Task: estimate the hybrid DFT (HSE06) result for an interstitial C defect in the near-interface region of a SiO₂/4H-SiC(11̄00) stack (in a-SiO₂, 1.0 Å from interface 1, nearest neighbours 1 C + 1 O (q = +2) and 1 O (q = -2)) (remark: one site in one model; includes a wider rearrangement of the stack; its rebonding leaves an atom further out short of a bond; this method missed its lab check).
Answer: thermodynamic transition level ε(0/-1) relative to the valence band maximum of amorphous SiO₂ 4.95 eV and CTL (0/-1) depth below the a-SiO₂ CBM 2.52 eV